DFT results

Compound, System, Method, Remark, seg. energy w.r.t. mid-slab (favorable if negative) [eV per Gd]
"slab model of the monoclinic Hf0.5Zr0.5O2 (001) surface (P21/c, free-standing, 6 cation layers)", "Hf and Zr in alternate planes, 2×1 cell, bare, doped with 2 Gd for Hf and 1 O vacancy per 53 Å² cell, dopants in the second cation layer at the face with the lower vacuum level before doping", LDA on r2SCAN+rVV10 geometries, the same calculation in r2SCAN+rVV10 missed its lab check; includes a lasting rearrangement of the host, -0.017
"slab model of the monoclinic ZrO2 (-111) surface (P21/c, free-standing, 6 cation layers)", "bare, doped with 2 Gd for Zr and 1 O vacancy per 44 Å² cell, dopants in the second cation layer", LDA on r2SCAN+rVV10 geometries, the same calculation in r2SCAN+rVV10 missed its lab check; includes a move of the O vacancy to the surface, -0.619